| compound | symmetry | system | functional | remark | substitution energy [eV] |
|---|---|---|---|---|---|
| GeSi7 | P3m1 | Sn substituting for Ge, 1 in 4 | SevenNet-0 (machine-learned potential) | - | 0.5 |
| GeCu2O4 | Fddd | substitutional Li impurity at the Cu site (Li_{Cu}), substituted fraction x = 1/8 | PET-OMat-S (machine-learned potential) | - | -2.4 |
| Ta3WMo3 | R3m | substitutional Nb impurity at the Ta site (Nb_{Ta}) (site 3 of 3), -2.25% biaxial strain in the (0001) plane, 1/12 doping | PBEsol | - | 0.1 |
| ThTi2O6 | C2/c | substitutional Hf impurity at the Ti site (Hf_{Ti}), substituted fraction x = 1/8 | r2SCAN | doubtful | -0.7 |
| MgZnGeO4 | Imma | Cu substituting for Zn, 1 in 4 | PBEsol | doubtful: it includes the strain energy of another functional's geometry | 2.2 |
| Cd2HgZnTe4 | I-4 | substitutional Bi impurity at the Hg site (Bi_{Hg}), substituted fraction x = 1/4 | PBE | doubtful | 1.2 |
| Zn5SeTe4 | R3m | substitutional Hg impurity at the Zn site (Hg_{Zn}) (site 1 of 5), substituted fraction x = 1/20 | r2SCAN+D3(BJ)-ATM | - | 0.9 |
| Sn2SeTe | R-3m | Bi substituting for Sn, 1 in 14 | r2SCAN | doubtful: it includes the strain energy of another functional's geometry | 0.8 |
| TaW2Si6 | C2/m | substitutional vanadium impurity at the Ta site, substituted fraction x = 1/5 | r2SCAN+D3(BJ)-ATM | - | 0.0 |
| Ge2SSe | Pmn2_1 | substitutional N impurity at the S site (N_{S}), substituted fraction x = 1/8 | rev-vdW-DF2 | doubtful: it includes the strain energy of another functional's geometry | 2.1 |
| Hf2ZrTiN4 | I4/mmm | Se substituting for N (next to 2 Hf, 2 Ti and 2 Zr), 1 in 16 | SevenNet-0 (machine-learned potential) | - | 4.0 |
| Li2TaNbO6 | R3 | substitutional Zn impurity at the Li site (Zn_{Li}) (site 1 of 2), substituted fraction x = 1/8 | r2SCAN | - | 3.2 |